| Crystal | Space group | Case | Functional | Remark | Result | experiment |
|---|---|---|---|---|---|---|
| Al2SiO5 glass | - | reaction Al-O + HF → Al-F + H-O of one molecule with one Al-O bond, attack at the Al of one AlO4 unit, on a typical 1.8 Å bond whose leaving O is linked to 1 Si and 2 Al at 92° and 138° to it | r²SCAN+rVV10 | not checked against measurements; a learned potential made the glass; other bonds change too; the search is unsure in glasses with a metal | energy of the pre-reaction complex relative to the gas-phase molecule and the bare glass 0.62 eV | - |
| InGaZnO4 in the amorphous phase | - | Zn atom (bonded to 4 O; 3.95 Å from the defect) at interstitial H (charge +1; as a hydroxyl; nearest metals Ga at 2.4 Å, In at 2.6 Å, Ga at 2.8 Å, Ga at 2.9 Å and Zn at 3.0 Å) | HSE06 on r²SCAN geometries | such values missed their lab check; a learned potential made the glass; includes a lasting rearrangement of the glass | C_Q(⁶⁷Zn) -23.4 MHz | - |
| t-Hf0.5Zr0.5O2:Gd (P42/nmc) with 6.25% Gd on the cation sublattice and 1.56% charge-compensating V_O on the O sublattice | - | on a (111) polar-phase template at -3% epitaxial strain, in its own energetically favored orientation, one Hf15Zr15Gd2O63 quasirandom configuration | PBEsol | not checked against measurements; the tetragonal cell is distorted, and is tetragonal only on average | average ion-clamped dielectric constant ε∞ 5.19 | - |
| aqueous conversion of [RuO(H2O)5]²⁺ (octahedral, triplet) to [Ru(OH)2(H2O)4]²⁺ (octahedral, singlet) | - | balancing H2O in the liquid state | PBE0-D3(BJ)/SMD//B3LYP-D4 with no outer waters | not checked against measurements | standard Gibbs energy change at 25 °C 24.0 kJ/mol | - |
| gaseous Zr(NMe2)2(OH)⁻ | - | anion of: bis(dimethylamido)(hydroxo)zirconium | ωB97M-V//ωB97X-D3(BJ) | - | ground-state multiplicity 1 | - |
| bare Re(0001) surface | - | etch step ClF3(g) → ClF (on 3 Re) + F (on 1 Re) + F (on 3 Re) (ClF3 breaking its Cl-F bond), 1.05 nm² surface cell | rev-vdW-DF2//r²SCAN+rVV10 | not checked against measurements | reaction energy referenced to the separated reactants -6.60 eV | - |
| bare Ru(0001) surface | - | reaction Ru(cymene)(chd) → Ru(cymene)* + chd* (Ru(cymene)(chd) = (1,3-cyclohexadiene)(p-cymene)ruthenium), 1.01 nm² supercell | optB88-vdW//r²SCAN+rVV10 | r2SCAN+rVV10 missed its lab check on barriers; a higher saddle may lie on the way; crowded by its periodic images | transition-state energy referenced to the reactants at infinite separation -2.06 eV; largest barrier from any local minimum along the path 0.57 eV | - |
| isolated system of one neutral neon atom and one neutral ruthenium atom | - | different orbitals for different spins, lowest state found | scalar-relativistic r²SCAN | - | expectation value of the total spin-squared operator S² at r = 0.2 Å 2.01; expectation value of the total spin-squared operator S² at r = 0.25 Å 2.03; expectation value of the total spin-squared operator S² at r = 0.3 Å 2.02; expectation value of the total spin-squared operator S² at r = 0.35 Å 2.01; expectation value of the total spin-squared operator S² at r = 0.4 Å 2.01; expectation value of the total spin-squared operator S² at r = 0.45 Å 2.01 | - |
| bare Cu2O(111) surface | - | ligand transfer O* + Hhfac → O-H* + hfac*, which hands hfac to a top Cu atom (originally bonded to 1 O), 1.24 nm² surface cell | rev-vdW-DF2//r²SCAN+rVV10 | not checked against measurements | reaction energy referenced to the separated reactants -1.18 eV; reaction energy (from the separated reactants to the product, in the surface's lowest form found) -1.22 eV | - |
| substitutional N at the Co site 0.9 Å below the Co/Si-terminated CoSi(100) surface | - | structural relaxation displaces nitrogen from the site | r²SCAN+rVV10 on rescaled rev-vdW-DF2 geometries | the same calculation in rev-vdW-DF2 missed its lab check on pure metals; the slab may have a lower magnetic state; the clean slab may be magnetic; metastable, as the impurity lies over 1 eV lower away from the site | substitution energy of N for Co (N referenced to gas-phase NH3 minus 3/2 H2, Co to ferromagnetic bulk Co) 2.98 eV | - |
| hydroxylated rutile SnO2(110), with 4.7 terminal OH and 4.7 bridging OH per nm², after adsorbing 3.1 HF per nm² | - | 1.29 nm² cell | r²SCAN+rVV10 | sensitive to the slab's thickness | Bader charge state (average net charge) of newly added H attached to 1 O 0.62 e; mean length of the H-O bonds formed by added H with O coordination number 1 0.968 angstrom | - |
| gas-phase reaction RuCpEt(CO)2 → RuCpEt(CO) + CO | - | - | a collision-limit estimate on ωB97M-V//PBE0-D3(BJ) | not checked against measurements | log₁₀ of the upper-bound high-pressure-limit rate coefficient in s⁻¹ at 200 °C 3.2; log₁₀ of the upper-bound high-pressure-limit rate coefficient in s⁻¹ at 300 °C 5.8; log₁₀ of the upper-bound high-pressure-limit rate coefficient in s⁻¹ at 400 °C 7.6 | - |
| PF on the Al-terminated (100) surface of RuAl | - | - | rev-vdW-DF2 | this method missed its lab check; some starts fell apart, so it may be short-lived | formation energy taking HF(g), PH3(g) and H2(g) as reference states -1.13 eV | - |
| a shorted capacitor of polar (Pca21) ZrO2 (001) between N-ended MoN(0001) electrodes | - | 8 cation planes thick, NiAs-type MoN strained to fit the film, abrupt single-domain model, polarization counted from cubic fluorite | PBEsol in Quantum ESPRESSO on r²SCAN+rVV10 geometries | not checked against measurements; the electrode is strained by up to 7.6%; an electrode reconstructed | out-of-plane E-field in the film (negative if depolarizing) 8.1 MV/cm | - |
| gas-phase reaction InBr3(AsH3) → InBr3 + AsH3 | - | - | r²SCAN-D4//PBE0-D3(BJ) | this method missed its lab check | bond strength as the dissociation enthalpy at T = 298 K 49.1 kJ/mol | - |
| the gas-phase dissociation NiOCl → NiCl + O | - | - | PBE0-D3(BJ)//ωB97X-D3(BJ) | not checked against measurements | bond dissociation energy (BDE) at 0 K 3.51 eV | - |
| niobium silicide (NbSi2) | P6_422 | (10-10) surface plane, outer planes as cut: Nb2/Si/Si2/Nb at depths of 0.0/0.8/1.4/2.1 Å | rev-vdW-DF2 | not checked against measurements | workfunction 3.9 eV | NbSi2 (P6222): work function = 4.19 eV (298 K) |
| Si(100)-(2×1):H with one H per dimer atom | - | etch step (*O)2(*SiH)SiF + HF(g) → (*O)(*SiH)SiF2 + *OH (HF breaking the Si-O back bond; O inserted in two of its back bonds), 1.18 nm² surface cell | transition-state theory on RPBE//r²SCAN+rVV10 | r2SCAN+rVV10 missed its lab check on barriers | log10 of the reaction rate per free site in s⁻¹ from the gas phase at 1 Torr and 25 °C -12.1; log10 of the reaction rate per free site in s⁻¹ from the gas phase at 1 Torr and 250 °C -5.9; log10 of the reaction rate per free site in s⁻¹ from the gas phase at 1 Torr and 600 °C -2.4 | - |
| gaseous ScBr3 | - | name: scandium tribromide | ωB97M-V//ωB97X-D3(BJ) | not checked against measurements | vertical ionization energy 10.73 eV; adiabatic IP 10.13 eV; EA_vert 1.85 eV; adiabatic EA 2.14 eV; anion vertical detachment energy 2.39 eV | - |
| H-terminated Ge(100)-(2×1), one H per surface dimer atom | - | reaction SiH3Me → SiH2Me* + H* (SiH3Me = methylsilane), 1.28 nm² surface unit cell, gas-phase pressure of 10 Pa | transition-state theory on HSE06-D3(BJ)//r²SCAN+rVV10 | r2SCAN+rVV10 missed its lab check on sticking probabilities; the product can fall back, so it assumes a further step that takes 1 s; with estimated vibrations | log10(r_net / s⁻¹) per site at 150 °C, competing reactions neglected -17.0; log10(r_net / s⁻¹) per site at 250 °C, competing reactions neglected -13.4; log10(r_net / s⁻¹) per site at 350 °C, competing reactions neglected -10.9; log10(r_net / s⁻¹) per site at 450 °C, competing reactions neglected -9.4 | - |
| reaction TiCp2* + H* → Ti(Cp)* + CpH* on Al-terminated Al3Ti(110) | - | - | harmonic transition-state theory on RPBE//rev-vdW-DF2 | a bond is so stretched that an adsorbate may be little more than its pieces; a lower path, on which other bonds change too, may exist; the barrier may be far too high, as the path may not begin at the reactant's lowest pose; the path may not begin at the reactant's pose; DFT didn't follow the whole path | 200 °C forward rate constant per site at unit coverages, log10(k/s⁻¹) 5.1; 300 °C forward rate constant per site at unit coverages, log10(k/s⁻¹) 6.4; 400 °C forward rate constant per site at unit coverages, log10(k/s⁻¹) 7.3 | - |
| intermetallic CuAl2 | I4/mcm | V_Cu–V_Al complex | r2SCAN | not checked against measurements | activation volume of migration along the c axis -3.8 Å³; effective attempt frequency from the Vineyard formula, c direction 330 THz; absolute value of the imaginary vibrational frequency at the transition state for the jump along the c axis 1.6 THz | - |
| the reaction 8 Mo(s) + Zn(C2H5)2(g) → 4 Mo2C(s) + Zn(s) + 5 H2(g) | - | - | r²SCAN+rVV10//rev-vdW-DF2 | this method missed its lab check, putting depositions too far uphill | ΔE_rxn (electronic) -1.35 eV; reaction free energy at 200 °C with each gas at 1 bar -4.37 eV; reaction free energy at 300 °C with each gas at 1 bar -4.78 eV; reaction free energy at 400 °C with each gas at 1 bar -5.20 eV | - |
| product complex for the gas-phase ligand-exchange reaction Rh(CH2CHCH2)3 + Si2H6 → RhH(CH2CHCH2)2 + CH2CHCH2SiH2SiH3 | - | multiplicity: singlet | ωB97X-D3(BJ) | - | r_Rh–C (bond cleaved in the reaction) 2.25 angstrom; MBO(Rh–C) for the bond broken during the reaction 0.99; r_Si–H (bond cleaved in the reaction) 2.55 angstrom; MBO(Si–H) for the bond broken during the reaction 0.03; d(Rh–H) for the bond formed by the reaction 1.57 angstrom; Mayer bond order of the new Rh–H bond made by the reaction 0.71 | - |
| rutile TiO2 | P42/mnm | Al on Ti's site next to a vacancy of O, charge 0, spin 1/2, about C1 symmetry, nucleus: O with 3 Ti at 1.86 to 2.00 Å, 2.0 Å from the atom with the most spin | HSE06 | the sign means little, as η is near 1 | ¹⁷O NQCC 1.24 MHz; ηQ 0.92 | - |
| Ga2O3 in the amorphous phase | - | O atom (bonded to 3 Ga; 2.91 Å from the defect) at an O vacancy (charge +2; the missing O was bonded to 3 Ga; nearest metals Ga at 1.8 Å, Ga at 2.2 Å, Ga at 2.4 Å, Ga at 2.4 Å and Ga at 3.2 Å) | LAK on r²SCAN geometries | such values missed their lab check; a learned potential made the glass; includes a lasting rearrangement of the glass | electric quadrupole coupling constant C_Q of the O-17 nucleus 5.18 MHz | - |
| sudburyite (PdSb) | P63/mmc | - | r²SCAN + Boltzmann transport with electron-phonon scattering | this method missed its lab check on Hall coefficients for a constant mean free path | ordinary Hall coefficient for B ∥ a and ωcτ ≪ 1 at 295 K (RH < 0 for electrons) -0.918 ×10⁻¹⁰ m³/C; low-field ordinary Hall coefficient RH at 295 K for B ∥ c -1.82 ×10⁻¹⁰ m³/C; ordinary RH at 295 K (low-field limit, directional average, negative if electron-like) -1.22 ×10⁻¹⁰ m³/C; phonon-limited μH at 295 K (from directional averages) 8.4 cm²/Vs | - |
| polar orthorhombic (Pca21) Hf0.5Zr0.5O2 with Ca on 3.12% of the cation sites and compensating vacancies on 1.56% of the O sites | - | (001) film at -2% biaxial strain, one quasi-random Zr16Hf15CaO63 cell, single domain, axis 1 the long one and 3 along the polarization as counted from fluorite | PBEsol | not checked against measurements | piezoelectric coefficient e31 -0.47 C/m²; piezoelectric coefficient e32 -1.64 C/m²; piezoelectric coefficient e15 0.01 C/m²; piezoelectric coefficient e24 0.82 C/m² | - |
| NH2/NH-terminated a-Si3N4 (4.3 NH2 nm⁻², 4.3 NH nm⁻²) | - | Ta atom (bonded to 5 Cl, and to N of the surface) of intact adsorbed TaCl5, coverage 0.86 × 10¹⁴ cm⁻² | r²SCAN ΔSCF on r²SCAN+rVV10 geometries | not checked against measurements; one small patch, and a learned potential made the glass; the surface is metastable, as it has a lower form; a bond of the surface opens; less sure, as electrons probably drifted into a level that the hole pulls down; less sure for a transition metal in a compound | Ta 4f7/2 binding energy shift relative to Ta bonded to 5 Cl in gas-phase TaCl5 -3.46 eV; final-state term of ΔBE(Ta 4f7/2) vs. gas-phase TaCl5 (reference Ta bonded to 5 Cl) -1.36 eV | - |
| tetragonal (P42/nmc) ZrO2 with C on 6.25% of the cation sites | - | stress-free, one quasi-random Zr30C2O64 cell | LDA | not checked against measurements; the tetragonal cell is distorted, and is tetragonal only on average | shortest lattice parameter of the pseudocubic cell 5.050 angstrom; intermediate edge length of the pseudocubic cell 5.053 angstrom; largest of the three pseudocubic cell lengths 5.127 angstrom | - |
| 3C-CSi | F-43m | Cr_Si center, charge state +2 | PBEsol | from a small supercell, whose images affect the defect strongly | diagonal element of the isotropic on-site force-constant matrix of Cr 29.5 eV/Å² | - |
| the gas-phase dissociative electron attachment e⁻ + PMe2(NEt2) → PMe(NEt2)⁻ + CH3 | - | - | B2GP-PLYP-D3(BJ)//ωB97X-D3(BJ) | not checked against measurements | thermodynamic energy threshold E_thr at 0 K 2.38 eV | - |